First-principles data

A Zn atom (bonded to 4 O at 1.88 to 2.05 Å) in Ga-Zn-O in the amorphous phase (Ga:Zn at. ratio 1:1) (defect-free, quenched sample 3) was studied in DFT (r2SCAN) (remark: such values missed their lab check; a learned potential made the glass), where its ⁶⁷Zn NQCC (C_Q) equals 16.4 MHz and its quadrupole asymmetry parameter η equals 0.45.
Within DFT (r2SCAN), zinc at the Σ11 (113)[11̄0] symmetric tilt boundary of body-centered cubic Mo (most stable site, one solute atom per 0.99 nm²) is found to have a shortest Zn–Mo interatomic distance involving the solute of 2.54 Å, a QTAIM charge of the Zn solute of -0.44 e and a Voronoi polyhedral volume of the Zn solute atom of 14.6 Å3.